First-principles data

At the DD-PBE0 on HSE06 geometries level, Mo(In) in bixbyite indium oxide (charge +2, spin 1/2, on the In site with 6 O at a mean 2.19 Å, about C2 symmetry, nucleus: In with 6 O at 2.16 to 2.31 Å, 3.82 Å from the atom with the most spin, mean of 2 alike) (remark: rough, as it's sensitive to the k-mesh; the isotropic part lacks core polarization) shows an isotropic part of the ¹¹⁵In hyperfine interaction of 8.61 MHz and an axial component of the ¹¹⁵In hyperfine tensor, (A∥ − a_iso)/2 of 0.66 MHz. At the PBEsol on HSE06 geometries level, the (V(P) + Si(In)) complex in zincblende indium phosphide (charge +1, spin 1/2, about Cs symmetry, nucleus: In with 3 P at 2.59 to 2.67 Å and 1 In at 3.22 Å, 4.13 Å from the atom with the most spin, mean of 2 alike) (remark: the isotropic part lacks core polarization) shows an isotropic part of the ¹¹⁵In hyperfine interaction of 230 MHz and an axial component of the ¹¹⁵In hyperfine tensor, (A∥ − a_iso)/2 of 5.96 MHz.